{"formula": "BiInSe₃", "case": "two-dimensional crystal, -0.8% in-plane biaxial strain", "xc": "DFT-PBE", "remark": "doubtful", "EA [eV]": 4.96}
{"formula": "SrCaZn₄P₄", "sg": "C2/m", "case": "(010) surface, 6.0 Å thick film", "xc": "HSE06@PBE", "EA [eV]": 2.99}
{"formula": "α-cristobalite SiO2", "sg": "P43212", "case": "(001) surface, 7.0 Å film", "experiment": "SiO2 (amorphous): electron affinity = 0.9 eV (298 K)", "xc": "DFT-PBEsol", "EA [eV]": 4.51}
{"formula": "InSb₃Se₃Te₃", "case": "two-dimensional crystal", "xc": "DFT-r2SCAN", "remark": "doubtful", "EA [eV]": 4.77}
{"formula": "Mo₂S₃Se", "sg": "P2₁/m", "case": "two-dimensional crystal, layer count 1", "xc": "HSE06@PBE", "remark": "doubtful", "EA [eV]": 3.38}
{"formula": "GeSiO4", "sg": "I41md", "case": "(110) surface, 8.6 Å film", "xc": "HSE06@PBE", "EA [eV]": 4.97}
{"formula": "MgO", "case": "(001) film, about 10 Å thick, with Ge for the outermost Mg", "xc": "DFT-r2SCAN", "EA [eV]": 3.13}
{"formula": "InTe", "sg": "I4/mcm", "case": "(101) surface, 8.1 Å thick film", "xc": "DFT-r2SCAN", "EA [eV]": 4.00}
{"formula": "GeSb₂STe₃", "case": "two-dimensional crystal", "xc": "DFT (LDA)", "remark": "doubtful", "EA [eV]": 4.89}
{"formula": "PbCd₂S₃", "sg": "Imm2", "case": "(100) surface, 8.4 Å thick film", "xc": "HSE06@PBE", "EA [eV]": 3.01}
{"formula": "Mg₂ZnCl₆", "case": "Se substitutional on Cl (SeCl) (next to 1 Mg and 2 Zn) in a sheet, 1-in-18 replacement", "xc": "DFT (LDA)", "remark": "doubtful", "EA [eV]": 6.91}
{"formula": "SiGe", "sg": "R-3m", "case": "(11-20) surface, 9.9 Å film, hydrogen-capped", "xc": "DFT (LDA)", "EA [eV]": 3.76}